[Pb(C$_2$O$_4$)$_2$]2- in aqueous media, distorted pyramidal, with the ion at the apex, singlet, ligand bound by 4 carboxyl O; ligand, in any protonation state: oxalate; B3LYP-D4/C-PCM with no outer waters; min. Pb–O bond length (ligand carboxyl O) 2.386 Å; maximum Pb–O(carboxyl) bond distance 2.475 Å